compound & symmetry & theory & calculated bandgap energy [eV] \\
\hline
monoclinic CuGeSiP3 & Cc, monoclinic & HSE06 & 0.79 \\
Na2(BF4)(BH4) & P3m1 & HSE06 & 7.71 \\